First-principles data

According to r2SCAN, the 24 In atoms in amorphous InGaZnO4 (defect-free, quenched sample 6) (remark: not checked against measurements; a learned potential made the glass) has a mean In 1s core-level binding-energy shift in the initial-state approximation for the 7 sites bonded to 5 O, with respect to the mean of all In sites of 0.22 eV and a mean In 1s core-level binding-energy shift in the initial-state approximation for the 16 sites bonded to 6 O, with respect to the mean of all In sites of -0.13 eV. According to r2SCAN, the 36 In atoms in a-InGaZnO (In:Ga:Zn = 2:1:1) (pristine, quenched model 6) (remark: not checked against measurements; a learned potential made the glass) has a mean In 1s core-level binding-energy shift in the initial-state approximation for the 14 sites bonded to 5 O, with respect to the mean of all In sites of -0.03 eV and a mean In 1s core-level binding-energy shift in the initial-state approximation for the 21 sites bonded to 6 O, with respect to the mean of all In sites of 0.01 eV. At the r2SCAN level, the 24 In atoms in amorphous In-Ga-Zn oxide (In:Ga:Zn = 2:1:3) (defect-free, quenched sample 2) (remark: not checked against measurements; a learned potential made the glass) shows a mean In 1s core-level binding-energy shift in the initial-state approximation for the 15 sites bonded to 5 O, with respect to the mean of all In sites of -0.06 eV and a mean In 1s core-level binding-energy shift in the initial-state approximation for the 8 sites bonded to 6 O, with respect to the mean of all In sites of 0.06 eV.